Computed values

Task: estimate the HSE06 hybrid DFT result for alpha-CuGaO₂.
Answer: least vertical distance from the electrons' band to the next, near its edge, in HSE06, up to 5 eV 3.97 eV

Q: What does HSE06 hybrid DFT give for orthorhombic antiperovskite Ba₃GeO?
A: The least vertical distance from the electrons' band to the next, near its edge, in HSE06, up to 5 eV is 0.14 eV.

Task: estimate the HSE06 hybrid DFT result for K₂Zn₆O₇ (P4₂/mnm, no. 136).
Answer: least vertical distance from the electrons' band to the next, near its edge, in HSE06, up to 5 eV 1.55 eV

Q: What does HSE06 hybrid DFT give for CuGeAsS (R3m, no. 160)?
A: The least vertical distance from the electrons' band to the next, near its edge, in HSE06, up to 5 eV is 1.14 eV.

Q: What does HSE06 hybrid DFT give for CuInSnSe₄ (I-4, no. 82)?
A: The least vertical distance from the electrons' band to the next, near its edge, in HSE06, up to 5 eV is 1.36 eV.

Q: What does HSE06 hybrid DFT give for Li2SbF5 (Cm)?
A: The least vertical distance from the electrons' band to the next, near its edge, in HSE06, up to 5 eV is 0.46 eV.

Q: What does HSE06 hybrid DFT give for Tl₂CdGeTe₄ (I-42m, no. 121)?
A: The least vertical distance from the electrons' band to the next, near its edge, in HSE06, up to 5 eV is 0.67 eV.

Task: estimate the HSE06 hybrid DFT result for Ge2Te3 (P-1) (carriers: electrons).
Answer: least vertical distance from the electrons' band to the next, near its edge, in HSE06, up to 5 eV 0.47 eV

Q: What does HSE06 hybrid DFT give for zinc blende Ge₀.₅Si₀.₅?
A: The least vertical distance from the electrons' band to the next, near its edge, in HSE06, up to 5 eV is 0.28 eV.

Q: What does HSE06 hybrid DFT give for BaInGeF (P3m1, no. 156)?
A: The least vertical distance from the electrons' band to the next, near its edge, in HSE06, up to 5 eV is 1.33 eV.

Task: estimate the HSE06 hybrid DFT result for stannite Ag₂CdGeSe₄.
Answer: least vertical distance from the electrons' band to the next, near its edge, in HSE06, up to 5 eV 2.13 eV

Q: What does HSE06 hybrid DFT give for Tl₂Hg₃Te₄ (C2/c, no. 15)?
A: The least vertical distance from the electrons' band to the next, near its edge, in HSE06, up to 5 eV is 0.35 eV and the greater of the two carriers' density-of-states masses in HSE06 is 0.436 mₑ.

Task: estimate the HSE06 hybrid DFT result for CuAl₃As₂Se₂ (P-4m2, no. 115).
Answer: least vertical distance from the electrons' band to the next, near its edge, in HSE06, up to 5 eV 0.00 eV

Task: estimate the HSE06 hybrid DFT result for ullmannite-type IrSbSe (P213).
Answer: least vertical distance from the electrons' band to the next, near its edge, in HSE06, up to 5 eV 0.03 eV and limited density-of-states mass of the electrons in HSE06 2.558 mₑ

Q: What does HSE06 hybrid DFT give for tetragonal AgInSe₂?
A: The least vertical distance from the electrons' band to the next, near its edge, in HSE06, up to 5 eV is 2.36 eV.

Task: estimate the HSE06 hybrid DFT result for chalcopyrite-type ZnSnP₂ (carriers: electrons).
Answer: least vertical distance from the electrons' band to the next, near its edge, in HSE06, up to 5 eV 0.00 eV

Q: What does HSE06 hybrid DFT give for TlTaCl₆ (C2/c, no. 15)?
A: The least vertical distance from the electrons' band to the next, near its edge, in HSE06, up to 5 eV is 0.13 eV.

Task: estimate the HSE06 hybrid DFT result for BaAu₂SnS₄ (C222₁, no. 20).
Answer: least vertical distance from the electrons' band to the next, near its edge, in HSE06, up to 5 eV 0.65 eV

Task: estimate the HSE06 hybrid DFT result for BeGeP₂ (I-42d, no. 122).
Answer: least vertical distance from the electrons' band to the next, near its edge, in HSE06, up to 5 eV 0.00 eV

Q: What does HSE06 hybrid DFT give for CdIn₂GeAs₄ (I-42m, no. 121)?
A: The least vertical distance from the electrons' band to the next, near its edge, in HSE06, up to 5 eV is 1.39 eV.

Q: What does HSE06 hybrid DFT give for ZnGaAsS (R3m, no. 160)?
A: The least vertical distance from the electrons' band to the next, near its edge, in HSE06, up to 5 eV is 0.59 eV.

Task: estimate the HSE06 hybrid DFT result for Ag2HgGeTe4 (I-4).
Answer: least vertical distance from the electrons' band to the next, near its edge, in HSE06, up to 5 eV 1.83 eV

Task: estimate the HSE06 hybrid DFT result for BiScO₄ (P2/c, no. 13).
Answer: least vertical distance from the electrons' band to the next, near its edge, in HSE06, up to 5 eV 1.63 eV

Q: What does HSE06 hybrid DFT give for SrGa₂Te₄ (Cccm, no. 66)?
A: The least vertical distance from the electrons' band to the next, near its edge, in HSE06, up to 5 eV is 1.35 eV.

Task: estimate the HSE06 hybrid DFT result for BeGeN₂ (Pna2₁, no. 33) (carriers: electrons).
Answer: least vertical distance from the electrons' band to the next, near its edge, in HSE06, up to 5 eV 1.28 eV

Task: estimate the HSE06 hybrid DFT result for Ga₅P₃Se₃ (Cc, no. 9) (carriers: electrons).
Answer: least vertical distance from the electrons' band to the next, near its edge, in HSE06, up to 5 eV 0.00 eV

Q: What does HSE06 hybrid DFT give for MgMo₂O₄ (Fd-3m, no. 227) (remark: without spin-orbit coupling)?
A: The least vertical distance from the electrons' band to the next, near its edge, in HSE06, up to 5 eV is 0.19 eV.

Q: What does HSE06 hybrid DFT give for kesterite Ag₂ZnSnS₄?
A: The least vertical distance from the electrons' band to the next, near its edge, in HSE06, up to 5 eV is 1.96 eV.

Q: What does HSE06 hybrid DFT give for Ag₂BeSnS₄ (I-42m, no. 121)?
A: The least vertical distance from the electrons' band to the next, near its edge, in HSE06, up to 5 eV is 1.63 eV.

Q: What does HSE06 hybrid DFT give for Bi₃SbO₇ (Cmcm, no. 63) (carriers: both)?
A: The least vertical distance from the electrons' band to the next, near its edge, in HSE06, up to 5 eV is 0.40 eV, the hole mass in HSE06, in the lightest direction is 1.28 mₑ, the hole mass in HSE06, in the heaviest direction is 5.44 mₑ, the assured density-of-states mass of the holes in HSE06 is 3.56 mₑ, the complexity factor of the holes in HSE06 is 2.1 and the assured complexity factor of the holes in HSE06 is 2.1.

Q: What does HSE06 hybrid DFT give for AgCuZnGeTe₄ (I-4, no. 82) (carriers: electrons)?
A: The least vertical distance from the electrons' band to the next, near its edge, in HSE06, up to 5 eV is 1.38 eV.

Q: What does HSE06 hybrid DFT give for B1 SrTe?
A: The least vertical distance from the electrons' band to the next, near its edge, in HSE06, up to 5 eV is 2.27 eV and the greater of the two carriers' density-of-states masses in HSE06 is 0.884 mₑ.